Computed values

| crystal | symmetry | case | theory | remark | result |
|---|---|---|---|---|---|
| gaseous (3-dimethylaminopropyl)dimethylindium (InMe2(dmp)) | - | N atom (bonded to 3 C and In), molecule in vacuo | r²SCAN on r²SCAN+rVV10 geometries | - | Q_Bader of N (ground state) -1.15 e; QTAIM charge of N in the presence of the core hole, including the hole's charge -1.15 e |
| aqueous cleavage of the Si-N bond of Si(NH2)2F-NHSiH3 (a cluster model of silicon nitride) by H2O2 (keeping its O-O bond) | - | 3 additional explicit H₂O, etchant at 1 mol L⁻¹, associative reaction path | LC-ωPBE-D3(BJ)/SMD//B3LYP-D4 | this method missed its lab check; in ωB97M-V/SMD it lies below a neighboring minimum, so is no barrier from that side; a structure keeps a stray imaginary mode | ΔG of TS2 vs. separated reactants (H transfer, 25 °C) 42.5 kJ mol⁻¹ |
| an adlayer of NH on Si-terminated NiSi2(111) | - | 1.15 nm² cell | rev-vdW-DF2 | the surface itself rearranges; lies above a mixture of thinner and denser layers in rev-vdW-DF2 | Φ(θ = 5.2 nm⁻²) 4.00 eV; Δq_Bader per adsorbate (mean, negative for electron gain) at 5.2 nm⁻² -1.35 e; Φ(θ = 7.8 nm⁻²) 3.65 eV; Δq_Bader per adsorbate (mean, negative for electron gain) at 7.8 nm⁻² -1.36 e |
| amorphous WO3 with 4.1 OH per nm² (a model of tungsten's native oxide) | - | MoCl5 adsorbed on a full inhibitor layer of bis(dimethylamino)dimethylsilane (bound by SiMe2(NMe2)2 + 2 H* → SiC4H13N* + C2H7N; 2.0 per nm²), 1.46 nm² cell | HSE06-D3(BJ)//r²SCAN+rVV10 | not checked against measurements; one patch of a glass that a learned potential made; other bonds change too | adsorption energy for molecular (undissociated) adsorption, negative if favourable -0.82 eV |
| Ru(0001), with a quarter layer of O in hcp hollows (2×2) | - | As atom (bonded to 3 Ru of the surface) of reacted AsH3 (split into As (on Ru) and 3 × H (on Ru)), coverage 0.99 per nm² | PBEsol ΔSCF on r²SCAN+rVV10 geometries | its lab check passed, but had no case like this; its calibration, in a metal, may not carry over; other products may be lower | E_B(As 3d5/2) (E_F = 0, calibrated to one experimental line) 40.48 eV |
| the gas-phase reaction GaMe2(NCO) → GaMe2 + NCO | - | - | ωB97M(2)//PBE0-D3(BJ) | not checked against measurements | bond dissociation enthalpy at 298 K 461.9 kJ mol⁻¹ |
| neutral Pd atom interacting with a neutral Cs atom in vacuum | - | state: lowest found, energy reference: free atoms | scalar-relativistic PBE0 | not checked against measurements | interatomic potential energy U(r) at r = 0.8 Å 698.3 eV; interatomic potential energy U(r) at r = 0.9 Å 443.8 eV; interatomic potential energy U(r) at r = 1 Å 279.0 eV; interatomic potential energy U(r) at r = 1.1 Å 175.0 eV; interatomic potential energy U(r) at r = 1.2 Å 110.3 eV; interatomic potential energy U(r) at r = 1.3 Å 69.77 eV |
| gas-phase reaction Cd(OEt)2 → Cd(OH)(OEt) + C2H4 | - | - | r²SCAN-D4//PBE0-D3(BJ) | not checked against measurements | ΔH‡_298K for a single step 219.8 kJ mol⁻¹ |
| diamond cubic Si | Fd-3m | Al on Si's site next to B on Si's site, charge -1, spin 1/2, about C3v symmetry, nucleus: Si with 1 B at 2.04 Å and 3 Si at 2.39 to 2.40 Å, 2.04 Å from the atom with the most spin, mean of 3 alike | r²SCAN on HSE06 geometries | probably depends on the cell's size; rough, as it's sensitive to the k-mesh; the isotropic part lacks core polarization | Si-29 contact hyperfine constant 8.08 MHz; axial spin-dipolar term b of the ²⁹Si A-tensor (A∥ = a_iso + 2b) -1.52 MHz |
| NH2(ads) → NH(ads) + H(ads) on Al-terminated Al3Ta(110) | - | - | rev-vdW-DF2 | not checked against measurements | reaction energy relative to isolated adsorbed species, without coadsorbate interactions 0.35 eV |
| hydrogen interstitial (H_i) in a-In-Ga-Zn-O with In:Ga:Zn = 5:1:6 | - | 162-atom supercell, sample 1, E_F at the CBM, referenced to ½H2 | HSE06 | a learned potential made the glass; the activation energy is too high, to judge by measurements | E_form,min + E_mig (long-range), charge +1 -0.10 eV |
| bare β-Si3N4(0001) | - | - | HSE06+D3(BJ)//r²SCAN+rVV10 | the surface is metastable, as it has a lower form; a thin slab's edges, which may be those of its other face | valence band maximum relative to the vacuum level -6.75 eV; conduction band minimum relative to the vacuum level -3.02 eV |
| pristine NiAl (110) facet | - | surface Al atom (bonded to 6 Ni and 4 Al, and to Ga of the adsorbate; 0.1 Å above the adsorbate-free surface's top heavy atom) beside intact adsorbed GaEt3, adsorbed at a surface density of 1.08 × 10¹⁴ per cm² | r²SCAN ΔSCF on r²SCAN+rVV10 geometries | its lab check passed, but had no case like this; at best metastable, as a reacted form is lower | binding energy offset of the aluminum 2p3/2 photoemission peak from the substrate's own peak 0.34 eV; Al 2p3/2 core-level shift excluding final-state screening, relative to the same line of the substrate 0.48 eV; final-state contribution to the Al 2p3/2 core-level shift relative to the substrate peak -0.14 eV |
| the third transition state in the aqueous cleavage of the Ge-O bond of Ge(OH)3-OH by HF2⁻ | - | 3 further explicit waters, etchant at 1 mol/L, associative path; at this point: Ge-O breaks | ωB97M-V/SMD//B3LYP-D4 | - | WBI(Ge–O_leaving) 0.09; IAO charge on the central Ge atom 1.80 e; IAO charge on the leaving O -0.81 e |
| gas-phase ion-pair formation e⁻ + Ni(CNMe) → Ni⁺ + CNMe⁻ (as loosely held pieces) + e⁻ | - | CNMe: methyl isocyanide | CCSD(T)//ωB97X-D3(BJ) | not checked against measurements; some of this molecule's thresholds have a large triples correction | thermochemical threshold E_th(0 K) 9.75 eV |
| amorphous InGaZnO4 of low density (5.24 g/cm³) | - | O atom (bonded to 2 In and 2 Zn; 3.39 Å from the defect) at interstitial H (charge -1; as a hydroxyl; nearest metals Zn at 2.5 Å, In at 2.7 Å, In at 2.9 Å, Zn at 3.0 Å and In at 3.4 Å) | r2SCAN | such values missed their lab check; a learned potential made the glass; the structure isn't a minimum in HSE06; it may ionize in a larger cell; metals trap two of the electrons, and in HSE06 such forms are almost never as stable as charge +1; the sign means little, as η is near 1 | nuclear quadrupole coupling constant C_Q of ¹⁷O -2.80 MHz; asymmetry η_Q of the quadrupole coupling tensor 0.98 |